Calculated properties

r2SCAN+rVV10 shifted to the HSE06 gap gives Br3NPrY in C2/m, No. 12 a refractive index at long wavelengths of 2.07, an electronic permittivity of 4.27, a refractive index at 589 nm of 2.13, a birefringence at long wavelengths of 0.061, a birefringence at 589 nm of 0.073 and a Abbe number of 21. r2SCAN shifted to the HSE06 gap predicts that BiF2O2Y in P-4m2, No. 115 has a refractive index at long wavelengths of 2.04, an electronic permittivity of 4.15, a refractive index at 589 nm of 2.09, a birefringence at long wavelengths of 0.009, a birefringence at 589 nm of 0.009 and a Abbe number of 26. r2SCAN shifted to the HSE06 gap predicts that Ag2CuO4Pt in P2/m, No. 10 has a refractive index at long wavelengths of 2.66, an electronic permittivity of 7.07, a refractive index at 589 nm of 3.03, a birefringence at long wavelengths of 0.383, a birefringence at 589 nm of 0.688 and an onset of direct absorption at 1 per μm of 2.40 eV. r2SCAN+rVV10 shifted to the HSE06 gap predicts that C14H15NO2S2 in P21, No. 4 has a refractive index at long wavelengths of 1.75, an electronic permittivity of 3.08, a refractive index at 589 nm of 1.79, a birefringence at long wavelengths of 0.217, a birefringence at 589 nm of 0.242 and a Abbe number of 27. Measurements on LiNbO3 (R3c) find a refractive index of 2.21 (at 1550 nm), an electronic permittivity of 4.5 (single crystal, at 1060 nm, square of refractive index at 1.06 um) and a size of the birefringence of 0.09 (single crystal, at 589 nm). r2SCAN shifted to the HSE06 gap predicts that ilmenite-type lithium niobate has a refractive index at long wavelengths of 2.06, an electronic permittivity of 4.24, a refractive index at 589 nm of 2.11, a birefringence at long wavelengths of 0.239, a birefringence at 589 nm of 0.262 and a Abbe number of 32. r2SCAN+rVV10 shifted to the HSE06 gap predicts that Cs3S4U in P2/c, No. 13 has a refractive index at long wavelengths of 2.08, an electronic permittivity of 4.34, a refractive index at 589 nm of 2.21, a birefringence at long wavelengths of 0.075, a birefringence at 589 nm of 0.114 and an onset of direct absorption at 1 per μm of 2.92 eV. r2SCAN shifted to the HSE06 gap with spin–orbit coupling predicts that K2SSe2Tl2 in C2/m, No. 12 has a refractive index at long wavelengths of 3.78, an electronic permittivity of 14.3, a birefringence at long wavelengths of 3.183, a birefringence at 589 nm of 2.764, an onset of direct absorption at 1 per μm of 0.58 eV and a calculated onset above band gap of 0.14 eV. r2SCAN+rVV10 shifted to the HSE06 gap gives Cl6In2LiTm in P21/c, No. 14 a refractive index at long wavelengths of 1.98, an electronic permittivity of 3.93, a refractive index at 589 nm of 2.05, a birefringence at long wavelengths of 0.011, a birefringence at 589 nm of 0.012 and a Abbe number of 20. r2SCAN+rVV10 shifted to the HSE06 gap predicts that Cs2VTe3 in Cmcm has a refractive index at long wavelengths of 2.76, an electronic permittivity of 7.62, a refractive index at 589 nm of 2.60, a birefringence at long wavelengths of 0.654, a birefringence at 589 nm of 0.555 and an onset of direct absorption at 1 per μm of 0.94 eV. r2SCAN+rVV10 shifted to the HSE06 gap predicts that BaSnBr6 in C2/m has a refractive index at long wavelengths of 2.06, an electronic permittivity of 4.25, a refractive index at 589 nm of 2.20, a birefringence at long wavelengths of 0.164, a birefringence at 589 nm of 0.238 and an onset of direct absorption at 1 per μm of 2.49 eV. r2SCAN+rVV10 shifted to the HSE06 gap predicts that KTl2InBr4 in P2/m has a refractive index at long wavelengths of 2.12, an electronic permittivity of 4.51, a refractive index at 589 nm of 2.28, a birefringence at long wavelengths of 0.005, a birefringence at 589 nm of 0.011 and an onset of direct absorption at 1 per μm of 2.41 eV. r2SCAN shifted to the HSE06 gap gives BO3Rh in R-3c, No. 167 a refractive index at long wavelengths of 2.37, an electronic permittivity of 5.60, a refractive index at 589 nm of 2.49, a birefringence at long wavelengths of 0.100, a birefringence at 589 nm of 0.107 and a Abbe number of 13. r2SCAN+rVV10 shifted to the HSE06 gap gives CsS2SeTi in P-1, No. 2 a refractive index at long wavelengths of 2.47, an electronic permittivity of 6.10, a refractive index at 589 nm of 3.01, a birefringence at long wavelengths of 0.594, a birefringence at 589 nm of 1.274 and an onset of direct absorption at 1 per μm of 1.95 eV. r2SCAN+rVV10 shifted to the HSE06 gap predicts that BaINSr in R-3m, No. 166 has a refractive index at long wavelengths of 2.27, an electronic permittivity of 5.15, a refractive index at 589 nm of 2.44, a birefringence at long wavelengths of 0.032, a birefringence at 589 nm of 0.036 and an onset of direct absorption at 1 per μm of 2.55 eV. r2SCAN shifted to the HSE06 gap predicts that La4O9Zn3 in Pnma, No. 62 has a refractive index at long wavelengths of 2.04, an electronic permittivity of 4.17, a refractive index at 589 nm of 2.08, a birefringence at long wavelengths of 0.065, a birefringence at 589 nm of 0.069 and a Abbe number of 36. r2SCAN shifted to the HSE06 gap predicts that O4Pr2SiTe in Pbcm, No. 57 has a refractive index at long wavelengths of 2.35, an electronic permittivity of 5.54, a refractive index at 589 nm of 2.49, a birefringence at long wavelengths of 0.043, a birefringence at 589 nm of 0.058 and a Abbe number of 12. r2SCAN+rVV10 shifted to the HSE06 gap gives ErI6InRb2 in R-3, No. 148 a refractive index at long wavelengths of 2.01, an electronic permittivity of 4.06, a refractive index at 589 nm of 2.12, a birefringence at long wavelengths of 0.053, a birefringence at 589 nm of 0.062 and a Abbe number of 12. When MnMoO4 (C2/m) is measured, the refractive index is 2.11 (mean index, strongly birefringent). r2SCAN+U shifted to the HSE06 gap predicts that manganese molybdate (MnMoO4) in Cmcm, No. 63 has a refractive index at long wavelengths of 2.06, an electronic permittivity of 4.24, a refractive index at 589 nm of 2.13, a birefringence at long wavelengths of 0.046, a birefringence at 589 nm of 0.062 and a Abbe number of 19. r2SCAN+rVV10 shifted to the HSE06 gap gives AuRb3S2 in R-3c, No. 167 a refractive index at long wavelengths of 1.90, an electronic permittivity of 3.62, a refractive index at 589 nm of 1.98, a birefringence at long wavelengths of 0.278, a birefringence at 589 nm of 0.331 and a Abbe number of 16. r2SCAN+rVV10 shifted to the HSE06 gap gives C16H20N2 in P21/c, No. 14 a refractive index at long wavelengths of 1.78, an electronic permittivity of 3.18, a refractive index at 589 nm of 1.84, a birefringence at long wavelengths of 0.179, a birefringence at 589 nm of 0.210 and a Abbe number of 18. r2SCAN+U shifted to the HSE06 gap gives MnNaO4Pd in Imma, No. 74 a refractive index at long wavelengths of 2.37, an electronic permittivity of 5.60, a refractive index at 589 nm of 2.56, a birefringence at long wavelengths of 0.280, a birefringence at 589 nm of 0.290 and an onset of direct absorption at 1 per μm of 2.47 eV. r2SCAN+rVV10 shifted to the HSE06 gap gives C8H6ClF3N2O4 in P-1, No. 2 a refractive index at long wavelengths of 1.69, an electronic permittivity of 2.87, a refractive index at 589 nm of 1.74, a birefringence at long wavelengths of 0.339, a birefringence at 589 nm of 0.396 and a Abbe number of 22. In the lab, CCa10O27P6 (podolite) shows a refractive index of 1.63 (single crystal, at 589 nm). r2SCAN shifted to the HSE06 gap gives CCa10O27P6 in P1, No. 1 a refractive index at long wavelengths of 1.66, an electronic permittivity of 2.76, a refractive index at 589 nm of 1.67, a birefringence at long wavelengths of 0.015, a birefringence at 589 nm of 0.016 and a Abbe number of 72. r2SCAN shifted to the HSE06 gap predicts that Cu3S8Tl3V2 in C2, No. 5 has a refractive index at long wavelengths of 2.67, an electronic permittivity of 7.13, a refractive index at 589 nm of 3.11, a birefringence at long wavelengths of 0.156, a birefringence at 589 nm of 0.229 and an onset of direct absorption at 1 per μm of 2.19 eV.